Compound, Space group, System, Method, Result
RbCu4As2, R-3m, without spin polarization, r2SCAN, calculated band gap 0.0 eV
PdSe2Br6, P-1, -, r2SCAN+rVV10, calculated band gap 1.4 eV
potassium hexafluoroantimonate(V) (KSbF6), R-3, -, PBE0, net spin moment 0.0 μ_B/atom
CaPt(CN)2, R-3m, -, r2SCAN, mean atomic volume 17 Å³ per atom
dilithium metasilicate (Li2SiO3), C2/c, -, r2SCAN, shear modulus 141 GPa; Young's modulus 329 GPa
CsSrTeCl, P4/mmm, -, r2SCAN+rVV10, formation energy ΔEcp relative to the most competing phases 55 meV per atom
V2MoI6, P-31m, -, r2SCAN+U+rVV10, net spin moment 0.0 μ_B/atom
Nd2BC, C2/m, -, r2SCAN+rVV10, ρ 5.94 g/cm3; formation energy ΔEcp relative to the most competing phases -13 meV per atom; Fermi-level density of states 0.56 per eV per atom
LaHCl2, P6_3/mmc, -, the Bethe-Salpeter equation (on r2SCAN's bands), BSE-calculated electron–hole binding energy of the lowest-lying spin-singlet exciton 1.811 eV; energy of the first bright exciton relative to the lowest singlet exciton 0.000 meV; total oscillator strength per unit volume of the lowest-energy bright exciton 2.43 per nm³; ΔEST 151.6 meV
MgAsP, Pna2_1, -, r2SCAN, net spin moment 0.0 μ_B/atom
K2CrS2, Ibam, "double counting: following, kelvin: 600", "PBEsol+DMFT at 600 K, paramagnetic", calculated energy gap of the paramagnetic state from dynamical mean-field theory 0.0 eV; maximum single-axis long-lived local moment of the paramagnetic phase from DMFT 3.8 Bohr magnetons; largest instantaneous local magnetic moment along one axis from DMFT 3.94 Bohr magnetons
HfMo2O8, P-3m1, -, r2SCAN+rVV10, calculated band gap 3.8 eV